Calculated properties

1. α-cristobalite SiO2(101) slab terminated by single silanols at a coverage of 4.9 nm⁻², reaction O-H* + MoCl5 → O-MoCl4* + HCl, 1.63 nm² cell, gas at 10 Pa: transition-state theory on optB88-vdW//r²SCAN+rVV10 (remark: r2SCAN+rVV10 missed its lab check on sticking probabilities; a higher saddle may lie on the way; includes a surface proton's move) log10 k_fwd (k_fwd in s⁻¹, adsorbed reactant) at 250 °C 12.8
2. a-Si3N4 with an areal density of 4.3 per nm² for NH2 and 4.3 per nm² for NH, reaction N-[C2H6ClSi]* + HfCl4 → N-HfCl3* + [C2H6ClSi]Cl at a full inhibitor layer of dichlorodimethylsilane (bound by SiMe2Cl2 + H* → SiC2H6Cl* + HCl; 2.6 per nm²), less one molecule per cell,, 1.16 nm² cell, gas at 10 Pa: transition-state theory on rev-vdW-DF2//r²SCAN+rVV10 (remark: not checked against measurements; an unconfirmed saddle; its edge-sharing tetrahedra may be unusually reactive; one patch of a glass that a learned potential made; the slab has a lower form; with estimated vibrations) log10 k_fwd (k_fwd in s⁻¹, adsorbed reactant) at 250 °C -19.4
3. clean (110) facet of W, reaction MoCl5 → MoCl4* + Cl* at a full inhibitor layer of thiophene (bound by thiophene → C4H4S*; 2.7 per nm²), less one molecule per cell,, 1.48 nm² cell, gas at 10 Pa: transition-state theory on optB88-vdW//r²SCAN+rVV10 (remark: not checked against measurements; with estimated vibrations) log10 k_fwd (k_fwd in s⁻¹, adsorbed reactant) at 400 °C 12.2
4. clean (0001) facet of Ru, reaction Hf(NMe2)4 → Hf(NMe2)3* + NMe2* (Hf(NMe2)4 = tetrakis(dimethylamido)hafnium) at a full inhibitor layer of C6H6 (bound by C6H6 → C6H6*; 2.5 per nm²), 1.57 nm² cell, gas at 10 Pa: transition-state theory on rev-vdW-DF2//r²SCAN+rVV10 (remark: not checked against measurements; from a constrained structure, not a true saddle; includes a rearrangement of the surface; the inhibitors move aside, over an unknown barrier; with estimated vibrations) log10 k_fwd (k_fwd in s⁻¹, adsorbed reactant) at 250 °C -7.5
5. amorphous HfO2 with 6.7 OH/nm², functionalized by O-H* + MoO2Cl2 → O-MoO2Cl* + HCl, reaction MoO2Cl* + H2 → MoHOCl(OH)*, 1.19 nm² cell, gas at 10 Pa: transition-state theory on rev-vdW-DF2//r²SCAN+rVV10 (remark: not checked against measurements; a lower path may exist; one patch of a glass that a learned potential made; with estimated vibrations) log10 k_fwd (k_fwd in s⁻¹, adsorbed reactant) at 250 °C -3.1
6. amorphous Al2O3 with 7.2 OH per nm², reaction GaCl3 → GaCl2* + Cl*, 1.11 nm² cell, gas at 10 Pa: transition-state theory on optB88-vdW//r²SCAN+rVV10 (remark: r2SCAN+rVV10 missed its lab check on sticking probabilities; a higher saddle may lie on the way; includes a surface proton's move; one patch of a glass that a learned potential made; other bonds change too; the slab has a lower form) log10 k_fwd (k_fwd in s⁻¹, adsorbed reactant) at 250 °C 8.0